Computed values

Rb3PrAc2Se6 (space group C2/m) by r2SCAN+rVV10 → average electron effective mass 0.58 m0
TlIBr2 (space group R-3m) by r2SCAN+rVV10 → average electron effective mass 0.58 m0